compound; symmetry; functional; Re εr at 633 nm wavelength; ε″(633 nm)
Sc2Rh5GeB2; P4/mbm; r²SCAN; 7.0; 19